Calculated properties

r2SCAN with HSE06's shift predicts that amorphous Sb11Se89 has a calculated optical band gap (Tauc) of 1.573 eV and an index of refraction at 1550 nm of 2.691.
r2SCAN+SOC predicts that LaVNiP$_{2}$ (I-4m2) has a MAE/V of 0.40 MJ/m³, a magnetic anisotropy energy (MAE) of 0.22 meV per magnetic atom, a μ₀H_a of 3.8 T, a magnetic hardness parameter κ of 2.67 and an upper limit of the energy product of 14 kJ/m³.
r2SCAN gives Ir-193 Mossbauer data on ullmannite-type IrSbSe an Ir quadrupole splitting of -0.90 mm/s, an electric field gradient (EFG) V$_{zz}$ at iridium nuclei of -5.83 ×10²¹ V/m² and an asymmetry parameter of the electric field gradient at Ir of 0.00.
r2SCAN+rVV10 and r2SCAN predicts that kermesite (antimony oxysulfide) has an effective mass of the hole polaron of 2.5 m_0.
r2SCAN+SOC gives Mg$_{3}$MnN$_{4}$ (Pmn2$_{1}$) a MAE/V of 0.012 MJ/m³ and a magnetic anisotropy energy (MAE) of 0.0071 meV per magnetic atom.
r2SCAN+rVV10 predicts that magnesium telluride (MgTe) (R3m) has an rms vibrational amplitude of magnesium in the c direction at 298 K of 0.147 Å, a √⟨u_⊥c²⟩ of Mg at 298 K of 0.144 Å, an rms vibrational amplitude of tellurium in the c direction at 298 K of 0.134 Å and a √⟨u_⊥c²⟩ of Te at 298 K of 0.134 Å.
r2SCAN predicts that Y$_{3}$Ir$_{2}$PtZn$_{3}$ (P-62m) has an electric field gradient (EFG) V$_{zz}$ at platinum nuclei of 3.22 ×10²¹ V/m² and an asymmetry parameter of the electric field gradient at Pt of 0.00.
r2SCAN gives CaIr$_{4}$Ge$_{2}$ (P4$_{2}$/mnm) an electric field gradient (EFG) V$_{zz}$ at iridium nuclei of -13.9 ×10²¹ V/m² and an asymmetry parameter of the electric field gradient at Ir of 0.03.
HSE06 with a spin-orbit shift gives monolayer PbI$_{2}$ stacked on monolayer HfNBr a calculated band gap E$_{g}$ of HfNBr of 2.972 eV and a calculated band gap E$_{g}$ of PbI$_{2}$ of 2.450 eV.
r2SCAN with HSE06 band edges gives a N antisite on the Zn site (NZn) in Ca$_{2}$ZnN$_{2}$ (I4/mmm) (remark: further charges may be stable) a (+3/+1) transition level above the valence band of 0.42 eV.
r2SCAN+rVV10 with HSE06 band edges gives the Bi$_{2}$Se$_{3}$O$_{10}$(11-1)/monoclinic ZrO$_{2}$(110) heterojunction (remark: this method missed its lab check) a conduction band offset E$_{c}$(Bi$_{2}$Se$_{3}$O$_{10}$) − E$_{c}$(ZrO$_{2}$) of -1.20 eV.
r2SCAN with HSE06 band edges gives Ce on Hf's site in monoclinic HfO2 (P21/c) (in the growth that favours it most) (remark: further charges may be stable) a defect formation energy at the valence band maximum (q = 0) of 0.94 eV and a defect formation energy at the valence band maximum (q = -1) of 4.76 eV.